According to r²SCAN+rVV10, ordered Sn₀.₅Ge₀.₅ (space group P6₃mc, hexagonal) has a theoretical E_gap (HOMO-LUMO) of 0.000 eV.
According to GGA-PBEsol, a w-BN(112̄0) slab (10.2 Å thick) has an E_vac − E_VBM of 6.74 eV.
At the HSE06@PBE level, a Hf atom occupying a Zr lattice site in t-ZrO₂ (1-in-8 replacement) shows a theoretical largest gap near EF of 6.128 eV and a theoretical E_gap (HOMO-LUMO) of 6.128 eV. Experimentally, undoped ZrO2 (tetragonal, P42/nmc) has a band gap of 5.8 eV.
According to DFT-LDA, CoCu (space group R3̄m, rhombohedral) (remark: doubtful: it includes the strain energy of another functional's geometry) has a heat of formation of 0.16 eV/atom.
At the r²SCAN level, a Hg atom occupying an Ag lattice site in AgTa₂Sb₃ (space group P4̄m2, tetragonal) (1-in-4 replacement) shows a density of electronic states g(E) within roughly 0.4 eV on either side of the Fermi level of 0.419 states/eV per atom.
According to GGA-PBE, an ordered Cd₀.₅Hg₀.₅Se(112̄0) slab (space group P3m1, trigonal) (6.5 Å thick) has an E_vac − E_VBM of 5.54 eV.
According to r²SCAN+rVV10, Bi substituting for Se (site 1 of 4) in Pt3TeSSe4 (space group Cm) (1 in 12) has a density of electronic states g(E) within roughly 0.4 eV on either side of the Fermi level of 0.220 states/eV per atom.
According to AM05, V₂SnGeH₂ (space group Pmm2, orthorhombic) has a cell volume per atom of 11.4 Å³ per atom.